DFT results

| formula | space group | functional | energy of mixing from Si2CSn and Si2CGe in the Fmm2 structure [meV/atom] |
|---|---|---|---|
| orthorhombic Si6C3SnGe2 | No. 42 | HSE06 | -0.320 |